{"compound": "gas-phase reaction Al(C2H5)2(EtCp) → Al(cyclo[C(CH2CH2)CHCHCHCH])(C2H5) + C2H6", "method": "transition-state theory on ωB97M-V//PBE0-D3(BJ) with Lindemann falloff", "remark": "this method missed its lab check on main-group rates", "log10 k (s⁻¹) at 300 °C in 100 Pa N2": -6.7}
{"compound": "Cu adatom on free-standing graphene with a 21.8° tilt grain boundary of pentagon-heptagon pairs", "method": "r2SCAN+rVV10", "remark": "this method missed its lab check", "E_ads at the most favorable site, referenced to the isolated atom, positive for binding [eV]": 0.84, "saddle-point energy for permeation relative to the free atom [eV]": 4.21, "energy relative to bulk Cu at its deepest site [eV]": 3.30, "energy change on moving one Cu atom from the bulk to the transition state for crossing the sheet [eV]": 8.34, "most favorable site energy, adatom on the perfect sheet as reference [eV]": -0.21, "transition-state energy of through-layer migration, adatom on the pristine layer as reference [eV]": 4.83}
{"compound": "polar orthorhombic (Pca21) HfO2 with Ba on 3.12% of the cation sites and compensating vacancies on 1.56% of the O sites", "system": "stress-free, one quasi-random Hf31BaO63 cell", "method": "HSE06", "remark": "not checked against measurements", "cell length a [Å]": 5.267, "b-axis lattice constant [Å]": 5.039, "lattice constant c [Å]": 5.090}
{"compound": "amorphous In-Zn-O with In:Zn = 1:3", "system": "Zn atom (bonded to 4 O; 3.24 Å from the defect) at interstitial H (charge -1; as H on metal; nearest metals Zn at 1.7 Å, Zn at 1.7 Å, Zn at 2.6 Å, In at 3.0 Å and Zn at 3.1 Å)", "method": "r2SCAN", "remark": "not checked against measurements; a learned potential made the glass; usually not the lowest form at this charge; includes a lasting rearrangement of the glass; without the cell's charged background, about 0.2 eV higher per unit of positive charge; with the core hole its sign may differ", "initial-state Zn 1s core-level binding energy shift relative to the Zn average in the defect-free film [eV]": -0.22, "initial-state Zn 1s core-level binding energy shift relative to the same atom in the defect-free structure [eV]": 0.07}
{"compound": "bare W(110)", "system": "reaction AlMe3 → C3H8Al* + H* (by C-H scission; AlMe3 = trimethylaluminium) at a full inhibitor layer of butanethiol (bound by BuSH → C4H9* + S* + ½ H2; 2.7 per nm²), 1.48 nm² cell", "method": "optB88-vdW//r2SCAN+rVV10", "remark": "not checked against measurements; the inhibitors move aside, over an unknown barrier", "TS energy relative to separated reactants [eV]": 0.35, "activation barrier from the adsorbed state [eV]": 1.38, "shift of the transition-state energy by the inhibitor, inhibited less uninhibited surface, each at its best site [eV]": 1.57}
{"compound": "gaseous IrH(acac)(cod)Cl", "system": "acac: acetylacetonate, cod: 1,5-cyclooctadiene", "method": "ωB97X-D3(BJ)", "permanent electric dipole moment (μ) [D]": 5.02}
{"compound": "adsorbed CH3C(C)CH3 on Ir(111)", "method": "rev-vdW-DF2", "shortest C–Ir bond length between adsorbate and surface [Å]": 2.00, "longest C-C bond length in the adsorbate [Å]": 1.51}
{"compound": "crystalline InGaZnO4 (R3m) at a substitutional Al doping level of 3.1×10²¹/cm³ (Ga-site fraction 25%)", "system": "crystal with Ga and Zn in separate layers, periodic array of neutral dopants, at the undoped r2SCAN lattice, no spin-orbit coupling", "method": "LAK on r2SCAN geometries", "remark": "not checked against measurements", "number of free charge carriers in the host bands per impurity atom": 0.00}
{"compound": "Cu Σ5 (001) twist GB (fcc) with O", "system": "most stable site, one solute atom per 0.64 nm²", "method": "r2SCAN", "solute-to-nearest-Cu distance for the O solute [Å]": 1.99, "Q_Bader(O solute) [e]": -1.13, "O solute Voronoi volume [Å3]": 8.7}
{"compound": "gas-phase dissociative ionization e⁻ + nPrSH → C2H5⁺ + CH2SH + 2 e⁻", "system": "parent molecule: 1-propanethiol", "method": "CCSD(T)//ωB97X-D3(BJ)", "remark": "not checked against measurements", "thermodynamic energy threshold E_thr at 0 K [eV]": 11.59}
{"compound": "amorphous SiO2 surface with an OH density of 4.1 nm⁻²", "system": "reaction C6H4N3* + H2 → benzotriazole + H* at a full inhibitor layer of benzotriazole (bound by benzotriazole + OH* → C6H4N3* + H2O; 2.1 per nm²), 1.45 nm² cell, gas at 10 Pa", "method": "transition-state theory on optB88-vdW//r2SCAN+rVV10", "remark": "r2SCAN+rVV10 missed its lab check on layers' densities and losses; one patch of a glass that a learned potential made; the slab has a lower form", "lg(r_net / s⁻¹) per site, competing pathways excluded, T = 150 °C": -17.1, "lg(r_net / s⁻¹) per site, competing pathways excluded, T = 250 °C": -13.4, "lg(r_net / s⁻¹) per site, competing pathways excluded, T = 350 °C": -10.8, "lg(r_net / s⁻¹) per site, competing pathways excluded, T = 450 °C": -9.0}
{"compound": "amorphous InGaZnO4 (cooled at 270 K/ps)", "system": "O atom (neighbours Ga at 1.84 Å (which has 4 O), Ga at 1.91 Å (4 O), Ga at 1.96 Å (4 O)), defect-free, quenched sample 3, 1 eV broadening, energy scale calibrated to ZnO's measured peak", "method": "r2SCAN with half a core hole", "remark": "not checked against measurements; a learned potential made the glass", "absorption cross-section at the only O K-edge peak [Mb]": 1.48}